Crystal, Space group, Case, Theory, Remark, ⁹¹Zr dipolar hyperfine term T (A∥ = a_iso + 2T) [MHz]
baddeleyite (ZrO2), -, "niobium substitutional on zirconium complexed with a strontium substitutional on zirconium, charge 0, spin 1/2, about C1 symmetry, nucleus: Zr with 7 O at 2.04 to 2.32 Å, 3.91 Å from the atom with the most spin", PBEsol on HSE06 geometries, this charge is never the stable one; the isotropic part lacks core polarization, -4.01
HfZrO4, Pc, "Co on Hf's site, polar orthorhombic phase, Hf and Zr in alternate (001) planes, charge -3, spin 1, about C1 symmetry, nucleus: Zr with 7 O at 1.97 to 2.29 Å, 3.15 Å from the atom with the most spin", r2SCAN on HSE06 geometries, hardly checked against measurements for such a metal; the isotropic part lacks core polarization; in a test radical the isotropic part was over 25% off the all-electron value, 0.73